Formula  Symmetry  Functional  Stiffness matrix element C44 [GPa]  Stiffness matrix element C55 [GPa]  Stiffness matrix element C66 [GPa]
AgSbSiO5  No. 52  r2SCAN  50.9  27.3  52.6